DFT results

We ran PBEsol on r²SCAN geometries on Al on Ru's site (in the electrode's outer plane; nearest its centre are Al at 0.0 Å, O at 1.9 Å and Ru at 2.7 Å) in a stack of sandwich of non-crystalline SiO2 between ruthenium (0001) slabs enriched in oxygen by 1.1 atoms per nm² (remark: atoms' shifts narrowly missed their lab check; one small model of the interface) and found that its initial-state Ru 3d core-electron binding energy shift (ΔCEBE) induced by the defect on one atom lying 2.8 Å from its centre, the highest in value of 3 classes at that radius is -0.09 eV, its defect-induced Ru 3d BE shift in the initial-state approximation (one atom, 2.9 Å from the defect center) is -0.22 eV, its defect-induced Si 2p BE shift in the initial-state approximation (one atom, 3.1 Å from the defect center) is 0.08 eV, its defect-induced O 1s BE shift in the initial-state approximation (one atom, 3.2 Å from the defect center) is -0.10 eV, its defect-induced O 1s BE shift in the initial-state approximation (one atom, 3.6 Å from the defect center) is 0.06 eV and its defect-induced Ru 3d BE shift in the initial-state approximation (one atom, 3.8 Å from the defect center) is -0.09 eV.